According to HSE06, as a correction to r2SCAN+rVV10, the (0001) surface of DyH2I [R-3m, no. 166] (remark: 4f levels left out) has an IP (HSE06) of 5.33 eV and an E_vac − E_CBM (HSE06, most stable face) of 3.07 eV.
At the DFT-r2SCAN level, Pd5Ag2Sb [I4/mmm] shows a G of 41 GPa and a modulus of elasticity of 111 GPa.
At the DFT-HSE06 level, AgMg2AlSe4 [I-42m, no. 121] shows a theoretical minimum vertical gap between the valence and conduction bands of 2.90 eV, a theoretical band gap with SOC of 2.82 eV, a calculated density of 4.05 g/cm^3 and an energy relative to competing phases of -2 meV/atom.
According to DFT-r2SCAN, the (111) surface of Sr16ZrGe15O48 [Fm-3m, no. 225] has a γ_surf of 1.67 J/m^2.